GeH2(GeH3)-GeH3 + F⁻ reaction in water (Ge-Ge cleavage, Ge cluster model), 1 further explicit water, etchant at 1 mol/L, direct path with no adduct by ωB97M-V/SMD//B3LYP-D4 (remark: this method missed its lab check; no saddle was found, so a constrained structure stands in for it; with so few waters the separated reactants lie too high, so the etchant seems too reactive) → electronic energy of the first transition state relative to the separated reactants (Ge-F forms and Ge-Ge breaks) 62.8 kJ/mol
zinc-blende BN, Fe substitutional on B, charge -1, spin 2, about D2d symmetry, nucleus: Fe with 4 N at 1.84 Å, part of the defect and with the most spin by hybrid DFT (HSE06) → N↑ − N↓ in the atom's Voronoi cell 3.346 electrons, PAW-sphere s spin population of the atom 0.020 electrons, atomic p spin population ρp (PAW sphere) 0.144 electrons, integrated d spin density inside the atomic PAW sphere 3.126 electrons
Si, Cr at an interstitial site neighboring a substitutional In dopant, charge 0, spin 5/2, about C3v symmetry, nucleus: Cr with 9 Si at 2.50 to 2.81 Å and 1 In at 2.64 Å, part of the defect and with the most spin by hybrid DFT (HSE06) → N↑ − N↓ in the atom's Voronoi cell 4.016 electrons, PAW-sphere s spin population of the atom 0.034 electrons, atomic p spin population ρp (PAW sphere) 0.038 electrons, integrated d spin density inside the atomic PAW sphere 3.748 electrons
a-InGaZnO (In:Ga:Zn = 5:1:3), In atom (bonded to 5 O; to 6 O without the defect; 2.35 Å from the defect) at an O vacancy (charge +2; the missing O was bonded to 2 In and 2 Zn; nearest metals Zn at 1.8 Å, Zn at 2.0 Å, In at 2.4 Å, In at 2.4 Å and Ga at 3.1 Å) by LAK on r2SCAN geometries (remark: such values missed their lab check, which had only other elements; a learned potential made the glass; includes a lasting rearrangement of the glass) → ¹¹⁵In nuclear quadrupole coupling constant (C_Q) 220 MHz
orthorhombic Si2N2O [Cmc2_1], Si2N2O-type (a > b > c), shear in the [110] direction on the (001) plane, remaining stresses relaxed to zero by DFT (r2SCAN) → relative volume change at 21% shear strain -1.4 %, relative volume change at 24.5% shear strain -1.8 %, relative volume change at 26.2% shear strain -1.9 %, relative volume change at 28% shear strain -1.9 %, relative volume change at 28.9% shear strain -2.0 %, relative volume change at 31.5% shear strain -4.0 %
clean (100) face of germanium with p(2×2)-ordered buckled dimers, band of the twist of CH2 bonded to C and N (mixed with the rock of CH3 bonded to C; 4 modes per cell) at the reacting site after the step Hf(NEtMe)4 → Hf(NEtMe)3* + NEtMe*, 1.3 nm² surface cell by r2SCAN+rVV10 (remark: the product may have lower forms) → intensity-weighted average harmonic wavenumber 1319 1/cm
AlN, O substitutional on N neighboring a C substitutional on N, charge +1, spin 1/2, about C1 symmetry, nucleus: Al with 3 N at 1.87 to 1.91 Å and 1 C at 1.95 Å, 1.95 Å from the atom with the most spin by PBEsol on HSE06 geometries → ²⁷Al quadrupolar coupling constant 4.05 MHz, N↑ − N↓ in the atom's Voronoi cell 0.025 electrons
the aqueous cleavage of the Si-H bond of Si(SiH3)(OH)2-H (a cluster model of silicon) by water (helped by NH3), 3 further explicit waters, etchant at 1 mol/L, associative path by ωB97M-V/SMD//B3LYP-D4 (remark: this method missed its lab check) → electronic energy of the pre-reaction complex with respect to the separated reactants -44.8 kJ mol⁻¹, ΔE_elec of TS1 (Si–O formation, H transfer) vs. separated reactants -12.9 kJ mol⁻¹, electronic energy of the intermediate adduct with respect to the isolated reactants -35.2 kJ mol⁻¹, TS2 electronic energy referenced to the free reactants (Si-H bond-breaking and H-transfer step) 13.7 kJ mol⁻¹, E_elec(PC) rel. to isolated reactants -111.7 kJ mol⁻¹
amorphous Ga2O3 (a-Ga2O3), O atom (neighbours Ga at 1.81 Å (which has 4 O), Ga at 1.83 Å (4 O)), quenched sample no. 5, free of defects, convolved with a 1 eV broadening function, energies calibrated on the observed peak of ZnO by LAK with a full core hole on r2SCAN geometries (remark: such values missed their lab check; a learned potential made the glass) → leading-edge position of the O K-edge XAS at σ_abs = 0.25 Mb 532.46 eV, center of gravity of the O K-edge absorption from 528 to 548 eV 538.44 eV, photon energy of the 1st of 3 absorption maxima at the oxygen K edge 534.4 eV, energy position of oxygen K-edge XANES peak 2 of 3 540.0 eV, O K-edge absorption peak energy (3rd of 3 peaks) 546.4 eV
ZnSe [F-43m], in shear on (111) along [1-10], other stresses relaxed by DFT (r2SCAN) → E_strain at shear strain γ = 21% 66.1 meV per atom, E_strain at shear strain γ = 24.5% 87.5 meV per atom, E_strain at shear strain γ = 28% 110.8 meV per atom, E_strain at shear strain γ = 31.5% 135.6 meV per atom, E_strain at shear strain γ = 35% 161.5 meV per atom, E_strain at shear strain γ = 38.5% 187.8 meV per atom
diffusion of the pair of substitutional Cl and a vacancy on Si sites in bulk C11b WSi2 by DFT (r2SCAN) (remark: not checked against measurements) → migration barrier Em 1.56 eV
Ta2C [P-3m1], Li migration by the vacancy mechanism, on Ta's site, paired with a vacancy of Ta by PBEsol on r2SCAN geometries (remark: the same calculation in r2SCAN missed its lab check) → activation energy for diffusion with a frozen-in vacancy concentration 2.58 eV
4H-SiC [P6_3mc], Cl substitutional on C neighboring a Be substitutional on Si, ground-state structure at each charge state q by DFT (r2SCAN) (remark: not checked against measurements) → relaxation volume (charge state +1, electron reservoir at the VBM) 7.1 Å³, relaxation volume for q = +1, EF at the CBM 7.4 Å³, slope of defect formation energy vs. (001) biaxial tensile strain, charge state +1, Fermi level at VBM -221 meV/%, dE_f/dε for uniaxial stress ∥ [100] (ε > 0 in tension, q = +1, EF = E_VBM, min. over orientations) -93 meV/%, max. dE_f/dε over orientations (uniaxial stress ∥ [100], tensile ε > 0, q = +1, EF = E_VBM) -86 meV/%
the gas-phase dissociative ionization e⁻ + Pt(CO)3(py) → Pt(CO)3 + pyridine⁺ + 2 e⁻, py: pyridine by r2SCAN-D4//ωB97X-D3(BJ) (remark: not checked against measurements) → reaction threshold energy from thermochemistry at 0 K 9.25 eV
single-layer MoS2 nanosheet, one impact of a neutral 25 eV Kr atom, normally incident, aimed 1.44 Å from one top-layer S atom and 1.89 Å from another, substrate temperature 0 K, depths relative to the highest substrate atom, negative above it by r2SCAN molecular dynamics (remark: one trajectory, not a mean) → net potential-energy increase ΔEp after 1.3 fs -0.03 eV, net potential-energy increase ΔEp after 9.8 fs 0.10 eV, net potential-energy increase ΔEp after 18.5 fs 0.97 eV, net potential-energy increase ΔEp after 27.4 fs 4.17 eV, net potential-energy increase ΔEp after 37.6 fs 9.88 eV, net potential-energy increase ΔEp after 54.3 fs 16.15 eV
sphalerite (ZnS), vacancy on the Zn sublattice neighboring a Si substitutional on Zn, in the lowest-lying minimum on its diffusion path by hybrid DFT (HSE06) (remark: not checked against measurements) → relaxation volume of the defect with charge 0 -8.2 Å³
the aqueous cleavage of the Si-Si bond of SiH(SiH3)2-SiH3 (a cluster model of silicon) by F⁻, 2 further explicit waters, etchant at 1 mol/L, associative path by DLPNO-CCSD(T)/CBS//B3LYP-D4 plus ωB97M-V/SMD solvation (remark: this method missed its lab check) → G_rel of the reactant complex (RC) at 25 °C, with the infinitely separated reactants set to zero 30.8 kJ mol⁻¹, Gibbs free energy of the first transition state (Si-F bond formation) relative to the separated reactants at 25 °C 57.5 kJ mol⁻¹, ΔG(INT1, adduct) at 25 °C relative to separated reactants 50.2 kJ mol⁻¹, free energy of the second transition state (Si–Si bond breaking) with respect to the isolated reactants at 25 °C 106.4 kJ mol⁻¹, Gibbs free energy change at 25 °C from the separated reactants to the second intermediate, with the bond broken and a new group bonded to the central atom 90.9 kJ mol⁻¹, Gibbs free energy of TS3 (Si–O bond formation with H transfer) relative to the separated reactants at 25 °C 107.7 kJ mol⁻¹
β-Si3N4(0001) with 6.0 NH2 and 6.0 NH per nm², band of the symmetric N-H stretch of weakly hydrogen-bonded NH2 bonded to Hf and Si (one mode per cell) at the reacting site before the step N-HfCl3* + N2H4 → N-HfCl2(NHNH2)* + HCl (earlier: HfCl4 binds at N-H and loses Cl as HCl), 1.5 nm² cell by DFT (PBEsol) (remark: such values missed their lab check in r2SCAN+rVV10) → harmonic frequency 3331 1/cm
O monovacancy close to the am-SiO2/beta-Ga2O3(-201) heterointerface, 1.0 Å from interface 1 on the β-Ga2O3 side by TASK (remark: one site in one model; a metastable level in HSE06; a nearby site is lower; a lower state of another sort isn't counted; the same calculation in HSE06 missed its lab check) → ε(+2/+1) − E_VBM(β-Ga2O3) 1.73 eV
trigonal Ni2Al3 [P-3m1], B_i diffusion, stable configuration: substitutional B on the Ni sublattice plus the ejected Ni atom by DFT (r2SCAN) (remark: not checked against measurements; the lowest interstitial has a host atom off its site, which may take a high barrier to reach; in the undisturbed crystal it would dissolve less, bind to vacancies more strongly and perhaps move faster; reaching this path from the most stable site may cost more) → diffusion barrier in the (001) plane without zero-point correction 0.88 eV, (001) in-plane migration barrier with zero-point correction 0.88 eV
polar orthorhombic (Pca21) HfO2 with Y on 3.12% of the cation sites and P on 3.12% of the cation sites, fully relaxed, one Hf30YPO64 SQS, uniform shift-across (SA) switching path through Pbcm, O passing through the cation planes by r2SCAN+rVV10 → average volume per cation in the transition-state structure 32.60 Å³, computed energy band gap (at the transition state) 4.38 eV
Ag segregant at the Ta-terminated Mo(110)/WC-type TaN(0001) coincidence interface, interfacial solute density of one atom per 1.05 nm², 15:14 surface cells in coincidence at 0.4°, TaN side strained by 1.4% and -0.7% by DFT (PBEsol) (remark: not checked against measurements; an idealized interface, with no sites tried inside the TaN) → E_seg at the most favorable segregation site, relative to a substitutional site in bulk Mo (negative if bound) -0.52 eV
Ni, lattice vacancy neighboring a substitutional Co dopant, in the lowest-lying minimum on its diffusion path by RPBE → on-site magnetic moment of the solute 1.8 μB, ΔM_tot (defective minus pristine cell) 0.5 μB
monoclinic ZrO2, Mg substitutional on Zr neighboring a C substitutional on O, charge 0, spin 1, on the O site with 3 Zr at a mean 2.09 Å, about C1 symmetry, nucleus: Zr with 6 O at 2.04 to 2.32 Å and 1 C at 2.52 Å, 2.52 Å from the atom with the most spin by DD-PBE0 on HSE06 geometries (remark: the isotropic part is numerically unsure by about 3 MHz; the isotropic part lacks core polarization) → isotropic hyperfine parameter a for zirconium-91 -30.0 MHz